HSE06 on r2SCAN geometries predicts that an O atom (bonded to 4 In; to 3 In without the defect; 2.53 Å from the defect) at an O vacancy (charge +2; the missing O was bonded to 2 In and 1 Ga; nearest metals Ga at 1.9 Å, In at 2.5 Å, In at 2.8 Å, In at 3.2 Å and In at 3.6 Å) in amorphous In-Ga oxide (In:Ga = 2:1) (remark: such values missed their lab check; a learned potential made the glass; includes a lasting rearrangement of the glass; the sign means little, as η is near 1) has a quadrupole coupling C_Q of ¹⁷O of -2.75 MHz. LAK on r2SCAN geometries gives an O atom (bonded to 4 Zn at 1.96 to 2.01 Å) in gallium zinc oxide (amorphous, 1 Ga per 5 Zn) (pristine, quenched model 5) (remark: such values missed their lab check; a learned potential made the glass) a quadrupole coupling C_Q of ¹⁷O of 0.97 MHz. LAK on r2SCAN geometries gives an O atom (bonded to 4 In; 3.21 Å from the defect) at an O vacancy (charge 0; the missing O was bonded to 4 In; nearest metals In at 1.7 Å, In at 2.2 Å, In at 2.4 Å, In at 2.8 Å and In at 3.3 Å) in amorphous In-Ga oxide (In:Ga = 3:1) (remark: such values missed their lab check; a learned potential made the glass; it may ionize in a larger cell) a quadrupole coupling C_Q of ¹⁷O of 2.45 MHz. HSE06 on r2SCAN geometries predicts that an O atom (bonded to 2 Ga and 1 Zn; 3.47 Å from the defect) at interstitial H (charge +1; as a hydroxyl; nearest metals Zn at 2.5 Å, Ga at 2.5 Å, Ga at 2.5 Å, Ga at 2.6 Å and Zn at 2.8 Å) in gallium zinc oxide (amorphous, 1 Ga per 1 Zn) (remark: such values missed their lab check; a learned potential made the glass; includes a lasting rearrangement of the glass) has a quadrupole coupling C_Q of ¹⁷O of 5.67 MHz. HSE06 on r2SCAN geometries gives an O atom (bonded to 1 Ga and 2 Zn; 3.43 Å from the defect) at interstitial H (charge +1; as a hydroxyl; nearest metals Zn at 2.4 Å, Zn at 2.5 Å, Ga at 2.6 Å, Zn at 2.7 Å and Ga at 3.4 Å) in gallium zinc oxide (amorphous, 1 Ga per 2 Zn) (remark: such values missed their lab check; a learned potential made the glass; includes a lasting rearrangement of the glass) a quadrupole coupling C_Q of ¹⁷O of 5.69 MHz. HSE06 on r2SCAN geometries predicts that an O atom (bonded to 2 In and 2 Zn; 2.50 Å from the defect) at an O vacancy with one H 4.4 Å away (charge -1; as H on metal; the missing O was bonded to 2 In and 2 Zn; the metals nearest to the vacant site are In at 1.8 Å, In at 2.0 Å, Zn at 2.2 Å, Zn at 3.2 Å and In at 3.5 Å) in amorphous In-Zn oxide (In:Zn = 2:1) (remark: such values missed their lab check; a learned potential made the glass; the structure isn't a minimum in HSE06; it may ionize in a larger cell; metals trap two of the electrons, and in HSE06 such forms are almost never as stable as charge +1) has a quadrupole coupling C_Q of ¹⁷O of 2.03 MHz. HSE06 on r2SCAN geometries predicts that an O atom (bonded to 2 In and 1 Zn; to 2 In and 2 Zn without the defect; 2.99 Å from the defect) at an O vacancy with one H 3.9 Å away (charge -1; as H on metal; the missing O was bonded to 2 In and 1 Zn; the metals nearest to the vacant site are Ga at 1.1 Å, Zn at 1.8 Å, Zn at 2.0 Å, In at 3.3 Å and Zn at 3.4 Å) in amorphous phase of In-Ga-Zn-O with 3:1:1 cation stoichiometry (remark: such values missed their lab check; a learned potential made the glass; it may ionize in a larger cell; metals trap two of the electrons, and in HSE06 such forms are almost never as stable as charge +1) has a quadrupole coupling C_Q of ¹⁷O of -3.89 MHz. DFT-r2SCAN gives an O atom (bonded to 1 In and 2 Zn; to 2 In and 1 Zn without the defect; 3.78 Å from the defect) at interstitial H (charge +1; as a hydroxyl; nearest metals Zn at 2.4 Å, Zn at 2.4 Å, Zn at 2.5 Å, In at 2.7 Å and Zn at 2.8 Å) in amorphous phase of In-Ga-Zn-O with 1:1:2 cation stoichiometry (remark: such values missed their lab check; a learned potential made the glass; includes a lasting rearrangement of the glass) a quadrupole coupling C_Q of ¹⁷O of 4.33 MHz and a field-gradient asymmetry η of 0.81.